DFT results

Calculations on the aqueous equilibrium [InCl2(H2O)4]⁺ ⇌ [InCl2(OH)(H2O)3] + H⁺ with PBE0-D3(BJ)/SMD//B3LYP-D4 with no outer waters and a literature proton hydration energy (remark: the same calculation in ωB97M-V/SMD missed its lab check; the method's mean absolute error on like measurements is 4.1 log units) yield an acid ionization constant (pK_a) at 25 °C of 5.8.